DFT results

According to r²SCAN+rVV10, an S atom (bonded to 3 O and C) of intact adsorbed MeSO3H on Mo(110), with half a layer of O in threefold hollows (2×1) (coverage 0.89 per nm²) (remark: at best metastable, as a reacted form is lower) has a shortest S–O bond length of 1.42 Å, a longest S–O bond of 1.54 Å, an internuclear distance of the sulfur-carbon bond of 1.76 Å and a height along the surface normal, measured from the adsorbate-free slab's topmost heavy atom of 2.4 Å.